Computed values

Ta12V in R-3m, neutral Ta vacancy (16-fold site), 52-atom cell by HISS → N(E) within ~0.4 eV of E$_F$ 0.687 states/eV per atom
Sr$_2$Pd$_5$P$_2$ in P4/mmm, tetragonal by rev-vdW-DF2 → N(E) within ~0.4 eV of E$_F$ 0.384 states/eV per atom
L21 FeCo$_2$Ga, Ni$_{Co}$ defect, site fraction 1/16 by r²SCAN → N(E) within ~0.4 eV of E$_F$ 0.371 states/eV per atom, spin polarisation near the Fermi level -5.61 %, net spin magnetic moment per cell 41.5 μB, largest local spin magnetic moment μ$_{spin}$ 2.995 μB
CdSnS$_2$ in P4/mmm, tetragonal by rev-vdW-DF2 → N(E) within ~0.4 eV of E$_F$ 0.157 states/eV per atom
Ti$_2$GaC MAX phase by HSEsol → N(E) within ~0.4 eV of E$_F$ 0.271 states/eV per atom
Hf$_6$Ir$_5$Rh in P$\bar{1}$, triclinic, Vac$_{Ir}$[0] defect (next to 7 Hf and 4 Ir), 24-atom simulation cell by r²SCAN → N(E) within ~0.4 eV of E$_F$ 0.460 states/eV per atom
Nb$_6$MnRh in Pm$\bar{3}$, cubic, Rh$_{Nb}$[0] defect, 32-atom simulation cell by r2SCAN+rVV10 (remark: doubtful: the cells may be in different spin or electronic states, so their differences needn't come from the stated change) → N(E) within ~0.4 eV of E$_F$ 0.927 states/eV per atom, spin polarisation near the Fermi level -11.62 %, net spin magnetic moment per cell 8.54 μB, largest local spin magnetic moment μ$_{spin}$ 3.374 μB
Y$_2$Co$_4$GaGe$_3$ in C222, orthorhombic, Al$_{Ge}$ defect (4-fold site), site fraction 1/9 by HISS (remark: doubtful: the cells may differ in a second way, such as a distortion that only some of them made, so their differences needn't come from the stated change) → N(E) within ~0.4 eV of E$_F$ 0.305 states/eV per atom